O-covered Ru(0001) prepared by dosing 1 L of O2 at 200 K | the mean of r2SCAN and BEEF-vdW | differential adsorption energy ΔE_diff of the last O adatoms -2.26 eV | average O adsorption energy -2.62 eV